Relaxed structures from a DFT study of vanadium (V, which isn't a vacancy) on Si's site in GeSi3 (P-4m2)

They can include metastable forms and reference structures, such as a clean host or a free molecule. Learned potentials proposed many of the starting structures, and made any amorphous part.

A periodic cell (Ge12Si35V, charge -3), relaxed in HSE06:
48
Lattice="-3.8855 -7.7711 -5.4926 3.8855 -7.7711 5.4926 -7.7711 3.8855 5.4926" pbc="T T T"
Si -1.977 -9.675 -2.767
Si -5.83 -5.829 -2.764
Si -1.954 -11.619 -1.448
Si -5.871 -7.751 -1.407
Si -1.924 -7.764 -1.398
Si -5.892 -3.902 -1.414
Si -1.926 -3.856 -1.388
Ge -0.046 -11.756 -0.025
Ge -3.894 -7.771 -0.016
Ge -0.011 -7.804 0.037
Ge -3.905 -3.867 -0.035
Ge -0.009 -3.852 0.041
Ge -7.811 -3.845 0.015
Si -0.033 -9.792 1.35
Si -3.911 -9.714 1.389
Si -7.797 -5.81 1.39
Si -3.886 -5.806 1.365
Si 0.006 -5.832 1.386
Si -7.771 -1.923 1.437
Si -3.869 -1.945 1.391
Si -0.009 -1.868 1.356
V 0.053 -13.624 1.458
Si -5.845 -9.72 2.741
Si -1.958 -9.728 2.736
Si 1.886 -9.744 2.713
Si -5.819 -5.814 2.711
Si -1.945 -5.826 2.736
Si -5.808 -1.929 2.736
Si -1.925 -1.917 2.738
Si 1.912 -5.84 2.771
Si -9.653 -1.917 2.809
Si 1.927 -7.824 4.043
Si -5.866 -11.678 4.056
Si -5.875 -7.75 4.051
Si -1.953 -7.782 4.074
Si -5.853 -3.883 4.074
Si -1.946 -3.868 4.068
Si -5.848 0.009 4.086
Ge 3.842 -7.702 5.448
Ge -3.916 -7.783 5.473
Ge 0.006 -7.773 5.48
Ge -3.901 -3.889 5.484
Ge -0.001 -3.891 5.485
Ge -3.905 -0.019 5.522
Si -3.93 -5.843 6.878
Si -0.008 -5.841 6.894
Si -3.926 -1.96 6.91
Si -1.96 -5.836 8.197

A periodic cell (Ge12Si35V, charge -3, net moment 2 μB), relaxed in HSE06 with forces of up to 0.11 eV/Å left:
48
Lattice="-3.8855 -7.7711 -5.4926 3.8855 -7.7711 5.4926 -7.7711 3.8855 5.4926" pbc="T T T"
Si -1.972 -9.655 -2.77
Si -5.876 -5.83 -2.793
Si -1.98 -11.616 -1.478
Si -1.895 -7.78 -1.366
Si -5.864 -7.74 -1.432
Si -5.899 -3.913 -1.428
Si -1.899 -3.856 -1.356
Ge -0.077 -11.723 -0.078
Ge -3.895 -7.764 -0.024
Ge -7.817 -3.86 0.009
Ge -3.908 -3.875 -0.031
Ge 0.005 -7.816 0.061
Ge 0.02 -3.842 0.065
Si -0.043 -9.806 1.355
Si -3.926 -9.71 1.38
Si -7.79 -5.811 1.398
Si -3.887 -5.814 1.37
Si -0.016 -5.84 1.391
Si -7.734 -1.94 1.43
Si -3.856 -1.941 1.39
Si 0.001 -1.843 1.36
V 0.17 -13.609 1.511
Si 1.874 -9.758 2.711
Si -5.858 -9.715 2.742
Si -1.974 -9.728 2.728
Si -5.818 -5.806 2.722
Si -1.953 -5.831 2.739
Si 1.896 -5.837 2.748
Si -5.782 -1.929 2.731
Si -1.918 -1.916 2.737
Si -9.493 -1.931 2.932
Si 1.905 -7.823 4.011
Si -5.89 -11.676 4.065
Si -1.969 -7.783 4.062
Si -5.878 -7.747 4.054
Si -5.862 -3.876 4.073
Si -1.972 -3.873 4.071
Si -5.843 0.011 4.068
Ge 3.794 -7.715 5.417
Ge -3.918 -7.785 5.485
Ge -0.009 -7.778 5.465
Ge -3.919 -3.893 5.492
Ge -0.015 -3.893 5.479
Ge -3.896 -0.012 5.504
Si -3.942 -5.839 6.885
Si -0.046 -5.846 6.883
Si -3.934 -1.961 6.899
Si -1.98 -5.828 8.199

A periodic cell (Ge12Si35V, charge -2, net moment 3 μB), relaxed in HSE06 with forces of up to 0.17 eV/Å left:
48
Lattice="-3.8855 -7.7711 -5.4926 3.8855 -7.7711 5.4926 -7.7711 3.8855 5.4926" pbc="T T T"
Si -6.065 -5.822 -2.555
Si -1.899 -11.631 -1.421
Si -5.867 -7.793 -1.35
Si -1.9 -7.731 -1.426
Si -1.908 -3.889 -1.412
Si -5.872 -3.859 -1.344
Ge -3.85 -11.664 -0.003
Ge -3.861 -7.764 -0.022
Ge 0.003 -7.786 0.023
Ge -3.86 -3.865 -0.019
Ge 0.004 -3.86 0.024
Ge -7.794 -3.836 0.048
Si -0.01 -9.771 1.35
Si -3.881 -9.708 1.385
Si -7.76 -5.818 1.399
Si -3.857 -5.808 1.373
Si 0.022 -5.826 1.39
Si -3.854 -1.945 1.409
Si 0.036 -1.883 1.355
V -0.199 -13.628 1.501
Si -7.769 -1.908 1.455
Si -5.818 -9.72 2.74
Si -1.938 -9.733 2.733
Si 1.91 -9.742 2.708
Si -9.711 -5.807 2.738
Si -5.787 -5.811 2.714
Si -1.923 -5.832 2.743
Si -9.709 -1.909 2.726
Si -5.802 -1.935 2.744
Si -1.9 -1.921 2.733
Si 1.93 -5.848 2.773
Si -5.797 -11.696 4.04
Si -5.818 -7.744 4.048
Si -1.916 -7.789 4.083
Si 1.981 -7.831 4.061
Si -5.822 -3.883 4.085
Si -1.911 -3.874 4.075
Si -5.821 0.006 4.09
Ge -7.716 -11.629 5.409
Ge -7.724 -7.818 5.447
Ge -3.881 -7.784 5.476
Ge 0.047 -7.793 5.479
Ge -3.871 -3.883 5.484
Ge -3.901 -0.032 5.539
Si -0.031 -5.856 6.877
Si -3.911 -5.842 6.868
Si -3.906 -1.968 6.926
Si -1.955 -5.85 8.185

A periodic cell (Ge12Si35V, charge +1, net moment 4 μB), relaxed in HSE06 with forces of up to 0.13 eV/Å left:
48
Lattice="-3.8855 -7.7711 -5.4926 3.8855 -7.7711 5.4926 -7.7711 3.8855 5.4926" pbc="T T T"
Si -5.889 -5.806 -2.691
Si -1.974 -11.633 -1.414
Si -1.953 -7.785 -1.362
Si -5.851 -7.745 -1.373
Si -5.844 -3.865 -1.374
Si -1.965 -3.829 -1.362
Ge -3.891 -11.635 0.023
Ge -7.785 -7.766 0.034
Ge 0.002 -7.758 0.002
Ge -3.902 -7.743 0.017
Ge -7.771 -3.857 0.037
Ge -3.902 -3.855 0.023
Ge 0 -3.874 0
V 0.048 -13.573 1.377
Si -3.891 -9.69 1.404
Si -7.76 -5.813 1.411
Si -3.868 -5.802 1.405
Si -0.012 -5.817 1.428
Si -7.729 -1.909 1.436
Si -3.87 -1.918 1.42
Si -0.007 -1.907 1.444
Si -0.03 -9.713 1.464
Si -5.834 -9.692 2.74
Si 1.93 -9.702 2.746
Si -9.707 -5.795 2.738
Si -5.81 -5.79 2.737
Si -1.978 -9.693 2.783
Si -1.946 -5.808 2.775
Si 1.933 -5.818 2.757
Si -5.791 -1.921 2.775
Si -1.949 -1.912 2.779
Si -9.559 -1.92 2.869
Si -5.788 -11.633 4.075
Si 1.899 -7.758 4.092
Si -5.783 -7.744 4.068
Si -1.945 -7.75 4.117
Si -5.821 -3.874 4.103
Si -1.94 -3.862 4.107
Si -5.825 0.031 4.101
Ge -7.759 -7.598 5.37
Ge -0.011 -7.751 5.525
Ge -3.882 -7.747 5.522
Ge -3.884 -3.867 5.51
Si -3.906 -5.803 6.905
Si -0.008 -5.803 6.915
Si -3.903 -1.935 6.913
Si -1.963 -5.816 8.235
Ge -3.88 -4.003 10.868

A periodic cell (Ge12Si35V, net moment 3 μB), relaxed in HSE06:
48
Lattice="-3.8855 -7.7711 -5.4926 3.8855 -7.7711 5.4926 -7.7711 3.8855 5.4926" pbc="T T T"
Si -5.881 -5.819 -2.708
Si -1.964 -11.623 -1.413
Si -5.848 -7.752 -1.373
Si -1.925 -7.746 -1.373
Si -5.846 -3.878 -1.379
Si -1.926 -3.866 -1.368
Ge -3.885 -11.644 0.021
Ge -7.777 -7.769 0.032
Ge 0.004 -7.761 0.023
Ge -3.885 -7.745 0.007
Ge -3.884 -3.86 0.003
Ge 0.007 -3.857 0.025
Ge -7.769 -3.85 0.031
V 0 -13.601 1.338
Si -3.893 -9.691 1.403
Si -0.014 -9.712 1.444
Si -7.763 -5.81 1.41
Si -3.871 -5.801 1.401
Si 0.002 -5.813 1.425
Si -7.752 -1.92 1.448
Si -3.872 -1.933 1.42
Si 0.008 -1.915 1.452
Si -5.833 -9.698 2.747
Si 1.936 -9.731 2.742
Si -5.809 -5.792 2.734
Si -1.965 -9.707 2.767
Si -9.697 -5.783 2.756
Si -1.942 -5.813 2.764
Si 1.938 -5.818 2.765
Si -9.664 -1.916 2.79
Si -5.804 -1.923 2.763
Si -1.944 -1.92 2.774
Si -5.8 -11.656 4.074
Si -1.941 -7.761 4.105
Si 1.907 -7.784 4.078
Si -5.802 -7.738 4.072
Si -5.827 -3.871 4.105
Si -1.937 -3.87 4.107
Si -5.824 0.02 4.109
Ge -7.767 -7.648 5.401
Ge -3.882 -7.769 5.508
Ge -0.005 -7.767 5.513
Ge -3.884 -3.872 5.503
Si -3.901 -5.82 6.895
Si -0.016 -5.822 6.911
Si -3.899 -1.939 6.914
Si -1.957 -5.831 8.224
Ge -3.89 -4.005 10.875

A periodic cell (Ge12Si35V, charge +1), relaxed in DD-RSH-CAM:
48
Lattice="-3.8855 -7.7711 -5.4926 3.8855 -7.7711 5.4926 -7.7711 3.8855 5.4926" pbc="T T T"
Si -5.888 -5.811 -2.709
Si -1.962 -11.637 -1.406
Si -5.827 -7.761 -1.381
Si -1.946 -7.767 -1.381
Si -5.818 -3.854 -1.387
Si -1.947 -3.848 -1.383
Ge -3.893 -11.623 0.012
Ge -7.779 -7.755 0.02
Ge 0.003 -7.756 0.016
Ge -3.886 -7.742 0.022
Ge -7.76 -3.868 0.022
Ge -3.882 -3.861 0.022
Ge 0.006 -3.858 0.013
V -0.002 -13.589 1.402
Si -3.891 -9.688 1.415
Si -7.763 -5.813 1.415
Si -3.877 -5.802 1.418
Si 0.001 -5.808 1.426
Si -7.741 -1.917 1.409
Si -3.886 -1.921 1.422
Si -0.012 -9.703 1.466
Si -0.001 -1.914 1.463
Si -5.835 -9.689 2.751
Si -1.965 -9.689 2.774
Si 1.95 -9.705 2.756
Si -9.698 -5.798 2.76
Si -5.82 -5.797 2.752
Si -1.939 -5.803 2.764
Si 1.944 -5.811 2.758
Si -9.651 -1.922 2.782
Si -5.815 -1.919 2.771
Si -1.957 -1.918 2.771
Si -5.797 -11.63 4.081
Si 1.914 -7.752 4.092
Si -5.799 -7.748 4.08
Si -1.945 -7.744 4.098
Si -5.829 -3.867 4.097
Si -1.947 -3.862 4.097
Si -5.827 0.028 4.095
Ge -0.012 -7.757 5.513
Ge -7.765 -7.693 5.46
Ge -3.88 -7.747 5.512
Ge -3.889 -3.862 5.504
Si -3.892 -5.802 6.902
Si -0.022 -5.802 6.889
Si -3.892 -1.929 6.908
Si -1.954 -5.809 8.247
Ge -3.88 -3.933 10.94

A periodic cell (Ge12Si35V, charge +1, net moment 4 μB), relaxed in DD-RSH-CAM with forces of up to 0.20 eV/Å left:
48
Lattice="-3.8855 -7.7711 -5.4926 3.8855 -7.7711 5.4926 -7.7711 3.8855 5.4926" pbc="T T T"
Si -5.987 -5.805 -2.629
Si -1.971 -11.629 -1.425
Si -5.823 -7.769 -1.368
Si -1.921 -7.752 -1.375
Si -1.931 -3.855 -1.376
Si -5.826 -3.842 -1.364
Ge -3.888 -11.622 0.019
Ge -7.778 -7.762 0.025
Ge 0.008 -7.761 0.016
Ge -3.869 -7.734 0.015
Ge -7.77 -3.857 0.042
Ge -3.87 -3.863 0.016
Ge 0.003 -3.861 0.014
V -0.043 -13.582 1.371
Si -3.898 -9.679 1.412
Si -7.745 -5.817 1.417
Si -3.864 -5.8 1.417
Si -0.002 -5.814 1.43
Si -3.87 -1.929 1.425
Si -0.015 -9.713 1.466
Si -7.744 -1.909 1.457
Si 0.017 -1.904 1.457
Si -5.841 -9.688 2.744
Si 1.941 -9.717 2.747
Si -5.803 -5.792 2.748
Si -1.972 -9.686 2.768
Si -9.687 -5.778 2.751
Si -1.937 -5.809 2.772
Si 1.94 -5.814 2.754
Si -9.637 -1.919 2.807
Si -5.796 -1.921 2.765
Si -1.94 -1.92 2.763
Si -5.791 -11.629 4.081
Si -1.946 -7.75 4.112
Si 1.901 -7.764 4.074
Si -5.788 -7.745 4.078
Si -5.822 -3.868 4.103
Si -1.935 -3.862 4.099
Si -5.825 0.025 4.104
Ge -7.772 -7.601 5.374
Ge -3.879 -7.753 5.527
Ge -0.008 -7.765 5.518
Ge -3.88 -3.867 5.5
Si -3.899 -5.801 6.906
Si -0.032 -5.806 6.899
Si -3.9 -1.937 6.908
Si -1.968 -5.814 8.248
Ge -3.892 -4.012 10.863

A periodic cell (Ge12Si35V, net moment 1 μB), relaxed in DD-RSH-CAM:
48
Lattice="-3.8855 -7.7711 -5.4926 3.8855 -7.7711 5.4926 -7.7711 3.8855 5.4926" pbc="T T T"
Si -1.946 -9.669 -2.738
Si -5.92 -5.812 -2.647
Si -1.961 -11.619 -1.431
Si -5.848 -7.767 -1.354
Si -1.921 -7.766 -1.362
Si -5.849 -3.85 -1.362
Si -1.925 -3.832 -1.36
Ge -3.88 -11.63 0.011
Ge -7.788 -7.765 0.043
Ge 0.013 -7.76 0.035
Ge -3.881 -7.748 0.021
Ge -7.785 -3.846 0.038
Ge -3.883 -3.847 0.018
Ge 0.013 -3.849 0.034
V -0.006 -13.586 1.422
Si -3.885 -9.692 1.415
Si -0.015 -9.722 1.431
Si -7.778 -5.803 1.415
Si -3.873 -5.795 1.405
Si 0.006 -5.807 1.426
Si -7.758 -1.909 1.44
Si -3.877 -1.919 1.432
Si -0.001 -1.89 1.433
Si -5.816 -5.786 2.73
Si -5.825 -9.693 2.754
Si -1.954 -9.7 2.772
Si -1.94 -5.805 2.761
Si 1.935 -5.817 2.767
Si -5.813 -1.915 2.776
Si -1.94 -1.911 2.775
Si -9.631 -1.911 2.852
Si -5.801 -11.656 4.059
Si -1.94 -7.75 4.095
Si 1.915 -7.784 4.063
Si -5.802 -7.726 4.055
Si -5.828 -3.868 4.097
Si -1.938 -3.863 4.097
Si -5.826 0.034 4.1
Ge -7.767 -7.688 5.407
Ge -3.886 -7.761 5.502
Ge 0.003 -7.765 5.505
Ge -3.885 -3.859 5.504
Si -3.898 -5.812 6.888
Si -0.005 -5.815 6.888
Si -3.895 -1.936 6.927
Si -5.835 -5.834 8.226
Si -1.946 -5.821 8.219
Ge -3.887 -3.934 10.89

A periodic cell (Ge12Si35V, charge -1, net moment 2 μB), relaxed in DD-RSH-CAM:
48
Lattice="-3.8855 -7.7711 -5.4926 3.8855 -7.7711 5.4926 -7.7711 3.8855 5.4926" pbc="T T T"
Si -5.909 -5.83 -2.688
Si -1.949 -11.629 -1.441
Si -5.857 -7.775 -1.386
Si -1.908 -7.77 -1.386
Si -5.858 -3.883 -1.384
Si -1.904 -3.871 -1.385
Ge -3.873 -11.661 0.004
Ge -3.881 -7.769 -0.007
Ge 0.013 -7.781 0.032
Ge -7.784 -3.86 0.027
Ge -3.874 -3.87 -0.015
Ge 0.016 -3.871 0.035
V 0 -13.607 1.384
Si -3.891 -9.711 1.4
Si -0.017 -9.744 1.394
Si -7.769 -5.825 1.403
Si -3.862 -5.813 1.379
Si 0.016 -5.829 1.408
Si -7.749 -1.929 1.441
Si -3.862 -1.943 1.407
Si 0.012 -1.912 1.398
Si -5.832 -9.716 2.746
Si 1.917 -9.747 2.72
Si -9.716 -5.8 2.739
Si -5.799 -5.807 2.714
Si -1.933 -5.827 2.747
Si -5.797 -1.936 2.749
Si -1.953 -9.726 2.751
Si 1.936 -5.839 2.766
Si -9.638 -1.931 2.812
Si -1.925 -1.932 2.751
Si 1.928 -7.819 4.048
Si -5.813 -7.742 4.043
Si -5.814 -11.685 4.051
Si -1.94 -7.778 4.081
Si -5.828 -3.884 4.082
Si -1.931 -3.881 4.083
Si -5.827 0.005 4.086
Ge -7.766 -7.723 5.407
Ge -3.888 -7.784 5.49
Ge 0.01 -7.78 5.488
Ge -3.883 -3.888 5.49
Ge -3.898 -0.02 5.521
Si -3.909 -5.839 6.883
Si -0.017 -5.843 6.894
Si -3.902 -1.96 6.913
Si -1.956 -5.843 8.205
Ge -3.891 -3.941 10.893

A periodic cell (Ge12Si35V, charge -3), relaxed in DD-RSH-CAM:
48
Lattice="-3.8855 -7.7711 -5.4926 3.8855 -7.7711 5.4926 -7.7711 3.8855 5.4926" pbc="T T T"
Si -1.966 -9.651 -2.763
Si -5.879 -5.833 -2.721
Si -1.976 -11.617 -1.461
Si -5.856 -7.76 -1.396
Si -1.903 -7.754 -1.395
Si -5.9 -3.886 -1.411
Si -1.933 -3.849 -1.39
Ge -0.042 -11.737 -0.058
Ge -3.873 -7.769 -0.003
Ge 0.009 -7.809 0.043
Ge -7.821 -3.853 0.017
Ge -3.913 -3.872 -0.026
Ge -0.003 -3.863 0.04
V 0.024 -13.667 1.44
Si -0.026 -9.794 1.368
Si -3.917 -9.72 1.392
Si -7.787 -5.804 1.4
Si -3.885 -5.802 1.377
Si -0.007 -5.842 1.398
Si -7.774 -1.932 1.432
Si -3.877 -1.948 1.399
Si -0.009 -1.882 1.377
Si -5.851 -9.715 2.739
Si -1.964 -9.72 2.733
Si 1.902 -9.73 2.716
Si -5.815 -5.803 2.725
Si -1.948 -5.826 2.74
Si -5.816 -1.93 2.739
Si -1.934 -1.91 2.742
Si 1.908 -5.835 2.762
Si -9.649 -1.924 2.819
Si -5.851 -11.673 4.033
Si -5.857 -7.751 4.047
Si 1.926 -7.812 4.023
Si -1.936 -7.779 4.058
Si -5.847 -3.878 4.066
Si -1.967 -3.867 4.057
Si -5.844 0.01 4.07
Ge -3.892 -7.777 5.481
Ge 0.017 -7.774 5.481
Ge -3.907 -3.886 5.485
Ge -0.022 -3.887 5.481
Ge -3.901 -0.017 5.522
Si -3.921 -5.822 6.878
Si -0.02 -5.832 6.888
Si -3.928 -1.97 6.909
Si -1.957 -5.83 8.197
Ge -3.917 -3.886 10.902

A periodic cell (Ge12Si35V, charge -3, net moment 2 μB), relaxed in DD-RSH-CAM with forces of up to 0.16 eV/Å left:
48
Lattice="-3.8855 -7.7711 -5.4926 3.8855 -7.7711 5.4926 -7.7711 3.8855 5.4926" pbc="T T T"
Si -1.965 -9.662 -2.761
Si -5.91 -5.832 -2.771
Si -1.979 -11.622 -1.477
Si -1.891 -7.78 -1.368
Si -5.867 -7.742 -1.424
Si -5.912 -3.909 -1.43
Si -1.9 -3.846 -1.352
Ge -0.071 -11.729 -0.083
Ge -3.893 -7.758 -0.022
Ge -7.829 -3.863 0.005
Ge -3.917 -3.875 -0.037
Ge 0.004 -7.824 0.064
Ge 0.018 -3.829 0.068
Si -0.042 -9.816 1.356
Si -3.931 -9.709 1.38
Si -7.78 -5.81 1.403
Si -3.885 -5.807 1.371
Si -0.016 -5.836 1.381
Si -7.729 -1.938 1.417
Si -3.86 -1.946 1.391
Si 0.009 -1.837 1.366
V 0.177 -13.617 1.541
Si 1.878 -9.764 2.705
Si -5.868 -9.71 2.738
Si -1.979 -9.729 2.726
Si -5.811 -5.81 2.73
Si -1.952 -5.834 2.743
Si 1.893 -5.839 2.743
Si -5.788 -1.924 2.733
Si -1.921 -1.91 2.734
Si -9.455 -1.92 2.953
Si -5.894 -11.674 4.048
Si 1.9 -7.83 3.999
Si -1.959 -7.788 4.063
Si -5.873 -7.749 4.051
Si -5.864 -3.874 4.065
Si -1.969 -3.868 4.06
Si -5.839 0.009 4.076
Ge 3.791 -7.719 5.399
Ge -3.914 -7.78 5.479
Ge -0.002 -7.781 5.471
Ge -3.921 -3.892 5.482
Ge -0.019 -3.89 5.476
Ge -3.894 -0.01 5.514
Si -3.934 -5.837 6.88
Si -0.053 -5.845 6.878
Si -3.938 -1.962 6.893
Si -1.978 -5.835 8.205

A periodic cell (Ge12Si35V, charge -2, net moment 3 μB), relaxed in DD-RSH-CAM with forces of up to 0.15 eV/Å left:
48
Lattice="-3.8855 -7.7711 -5.4926 3.8855 -7.7711 5.4926 -7.7711 3.8855 5.4926" pbc="T T T"
Si -6.109 -5.827 -2.538
Si -1.9 -11.629 -1.432
Si -5.865 -7.8 -1.353
Si -1.892 -7.734 -1.428
Si -1.901 -3.883 -1.414
Si -5.869 -3.854 -1.35
Ge -3.847 -11.661 -0.005
Ge -3.856 -7.76 -0.022
Ge 0.005 -7.788 0.028
Ge -3.856 -3.866 -0.018
Ge 0.007 -3.861 0.028
Ge -7.79 -3.837 0.047
Si -0.013 -9.773 1.35
Si -3.886 -9.706 1.387
Si -7.757 -5.821 1.401
Si -3.854 -5.807 1.381
Si 0.025 -5.828 1.395
Si -3.854 -1.947 1.414
Si 0.04 -1.883 1.356
V -0.211 -13.624 1.525
Si -7.76 -1.907 1.457
Si -5.823 -9.719 2.736
Si -1.94 -9.732 2.728
Si 1.903 -9.744 2.705
Si -9.709 -5.805 2.736
Si -5.786 -5.81 2.716
Si -1.919 -5.83 2.744
Si -9.681 -1.908 2.742
Si -5.8 -1.934 2.746
Si -1.896 -1.921 2.726
Si 1.928 -5.851 2.778
Si -5.796 -11.692 4.036
Si -5.814 -7.744 4.04
Si -1.914 -7.791 4.075
Si 1.978 -7.837 4.053
Si -5.82 -3.882 4.083
Si -1.908 -3.871 4.068
Si -5.82 0.008 4.084
Ge -7.722 -11.635 5.405
Ge -7.724 -7.811 5.436
Ge -3.877 -7.782 5.475
Ge 0.048 -7.796 5.478
Ge -3.867 -3.885 5.483
Ge -3.9 -0.037 5.54
Si -0.044 -5.855 6.874
Si -3.919 -5.841 6.873
Si -3.912 -1.972 6.931
Si -1.962 -5.846 8.185

A periodic cell (Ge12Si35V, charge +1, net moment 4 μB), relaxed in DD-RSH-CAM with forces of up to 0.10 eV/Å left:
48
Lattice="-3.8855 -7.7711 -5.4926 3.8855 -7.7711 5.4926 -7.7711 3.8855 5.4926" pbc="T T T"
Si -5.945 -5.808 -2.655
Si -1.966 -11.628 -1.417
Si -5.843 -7.761 -1.371
Si -1.94 -7.781 -1.364
Si -5.84 -3.851 -1.373
Si -1.951 -3.832 -1.368
Ge -3.891 -11.629 0.014
Ge -7.785 -7.767 0.031
Ge -3.892 -7.743 0.017
Ge -3.892 -3.856 0.02
Ge 0.004 -3.865 0.006
Ge -7.776 -3.849 0.035
V 0.018 -13.587 1.415
Si -3.89 -9.689 1.413
Si -7.755 -5.81 1.41
Si -3.872 -5.801 1.413
Si -0.008 -5.817 1.425
Si -7.729 -1.904 1.448
Si -3.866 -1.918 1.425
Si 0.004 -1.905 1.445
Si -0.023 -9.714 1.458
Si -5.834 -9.687 2.739
Si 1.935 -9.704 2.743
Si -9.698 -5.795 2.741
Si -5.813 -5.791 2.736
Si -1.97 -9.685 2.773
Si -1.943 -5.806 2.762
Si 1.93 -5.811 2.754
Si -5.785 -1.92 2.77
Si -1.941 -1.921 2.77
Si -9.569 -1.921 2.864
Si -5.794 -11.631 4.071
Si 1.903 -7.759 4.078
Si -5.794 -7.74 4.068
Si -1.945 -7.743 4.105
Si -5.821 -3.872 4.097
Si -1.941 -3.866 4.099
Si -5.825 0.03 4.098
Ge -7.763 -7.639 5.396
Ge -0.011 -7.755 5.514
Ge -3.882 -7.75 5.513
Ge -7.761 -3.877 5.5
Ge -3.883 -3.865 5.503
Si -3.902 -5.806 6.905
Si -0.024 -5.805 6.906
Si -3.903 -1.938 6.918
Si -1.967 -5.812 8.239
Ge -3.887 -3.982 10.877

A periodic cell (Ge12Si35V, net moment 3 μB), relaxed in DD-RSH-CAM:
48
Lattice="-3.8855 -7.7711 -5.4926 3.8855 -7.7711 5.4926 -7.7711 3.8855 5.4926" pbc="T T T"
Si -5.891 -5.82 -2.701
Si -1.967 -11.621 -1.422
Si -5.852 -7.753 -1.373
Si -1.919 -7.746 -1.373
Si -5.851 -3.877 -1.38
Si -1.922 -3.865 -1.368
Ge -3.885 -11.646 0.021
Ge -7.779 -7.772 0.036
Ge 0.008 -7.762 0.027
Ge -3.884 -7.746 0.005
Ge -3.884 -3.858 0.002
Ge 0.01 -3.856 0.029
Ge -7.771 -3.846 0.035
V -0.001 -13.602 1.333
Si -3.892 -9.691 1.407
Si -0.017 -9.714 1.45
Si -7.763 -5.81 1.415
Si -3.869 -5.8 1.403
Si 0.001 -5.813 1.431
Si -3.868 -1.933 1.426
Si -7.747 -1.918 1.459
Si 0.009 -1.912 1.458
Si -5.832 -9.698 2.746
Si 1.933 -9.735 2.742
Si -5.807 -5.789 2.73
Si -1.967 -9.708 2.77
Si -9.696 -5.779 2.757
Si -1.943 -5.813 2.764
Si 1.936 -5.819 2.767
Si -9.656 -1.915 2.798
Si -5.798 -1.922 2.764
Si -1.941 -1.919 2.776
Si -5.795 -11.659 4.064
Si -1.941 -7.761 4.101
Si 1.904 -7.787 4.068
Si -5.798 -7.735 4.061
Si -5.826 -3.871 4.1
Si -1.937 -3.87 4.102
Si -5.824 0.02 4.105
Ge -7.766 -7.638 5.387
Ge -3.882 -7.771 5.508
Ge -0.004 -7.767 5.513
Ge -3.884 -3.872 5.504
Si -3.906 -5.821 6.899
Si -0.02 -5.823 6.917
Si -3.901 -1.941 6.922
Si -1.962 -5.834 8.22
Ge -3.888 -4.014 10.861
